Computed values

[B2GP-PLYP-D3(BJ)//ωB97X-D3(BJ)] gas-phase dissociative ionization e⁻ + HfH(iPr)3 → Hf(iPr)3⁺ (rearranged) + H + 2 e⁻ (remark: not checked against measurements): 0 K thermochemical threshold energy = 8.42 eV
[CCSD(T)//ωB97X-D3(BJ)] gas-phase ion-pair formation e⁻ + CdMe2 → CdMe⁺ + CH3⁻ + e⁻ (remark: not checked against measurements): 0 K thermochemical threshold energy = 9.67 eV
[ωB97M-V//ωB97X-D3(BJ)] the gas-phase ion-pair formation e⁻ + NO3 → NO2⁺ + O⁻ + e⁻, parent molecule: the neutral radical of the nitrato ligand (remark: not checked against measurements): 0 K thermochemical threshold energy = 10.24 eV
[CCSD(T)//ωB97X-D3(BJ)] gas-phase negative ion formation via e⁻ + InF(OH) → In(OH)⁻ + F (remark: not checked against measurements): 0 K thermochemical threshold energy = 2.72 eV
[CCSD(T)//ωB97X-D3(BJ)] reaction Hf(NH2)4(g) + e⁻ → Hf(NH2)3(g) + NH2⁻(g) (remark: not checked against measurements): 0 K thermochemical threshold energy = 3.82 eV
[PBE0-D3(BJ)//ωB97X-D3(BJ)] Si(NSi2H6) + H⁺ + 2e⁻ channel in the electron ionization of gas-phase SiH(NSi2H6) (remark: not checked against measurements): 0 K thermochemical threshold energy = 16.67 eV
[r2SCAN-D4//ωB97X-D3(BJ)] the gas-phase dissociative ionization e⁻ + Rh(acac)(CO) → Rh(acac) + CO⁺ + 2 e⁻, acac: acetylacetonato (remark: not checked against measurements; a ground state's spin is unsure): 0 K thermochemical threshold energy = 16.54 eV
[PBE0-D3(BJ)//ωB97X-D3(BJ)] electron-impact dissociative attachment of LaFCl2 gas forming LaCl2 and F⁻ (remark: not checked against measurements): 0 K thermochemical threshold energy = 3.40 eV
[CCSD(T)//ωB97X-D3(BJ)] the gas-phase dissociative ionization e⁻ + SiF3(SH) → SiF3 + SH⁺ + 2 e⁻ (remark: not checked against measurements): 0 K thermochemical threshold energy = 14.49 eV
[r2SCAN-D4//ωB97X-D3(BJ)] Ru(NH2) + Cl⁺ + 2e⁻ channel in the electron ionization of gas-phase RuCl(NH2) (remark: not checked against measurements): 0 K thermochemical threshold energy = 17.29 eV
[PBE0-D3(BJ)//ωB97X-D3(BJ)] gas-phase electron-impact dissociative ionization e + WO2Br2 → WOBr2⁺ + O + 2e (remark: not checked against measurements): 0 K thermochemical threshold energy = 15.36 eV
[r2SCAN-D4//ωB97X-D3(BJ)] gas-phase negative ion formation via e⁻ + ReO2H → Re(O)H⁻ + O (remark: not checked against measurements; a ground state's spin is unsure): 0 K thermochemical threshold energy = 5.79 eV
[PBE0-D3(BJ)//ωB97X-D3(BJ)] gas-phase ion-pair formation e⁻ + SiMe3(NHSiMe3) → SiMe2(NHSiMe3)⁺ + CH3⁻ + e⁻ (remark: not checked against measurements): 0 K thermochemical threshold energy = 9.30 eV
[ωB97M-V//ωB97X-D3(BJ)] AsCl3 + O⁺ + 2e⁻ channel in the electron ionization of gas-phase AsOCl3 (remark: not checked against measurements): 0 K thermochemical threshold energy = 16.65 eV
[CCSD(T)//ωB97X-D3(BJ)] gas-phase dissociative electron attachment e⁻ + InCl2(OMe) → InCl2⁻ + OCH3 (remark: not checked against measurements): 0 K thermochemical threshold energy = -0.37 eV
[CCSD(T)//ωB97X-D3(BJ)] gas-phase dissociative electron attachment e⁻ + MePO3H2 → CH3PO2OH⁻ + H, parent molecule: methylphosphonic acid (remark: not checked against measurements): 0 K thermochemical threshold energy = 0.83 eV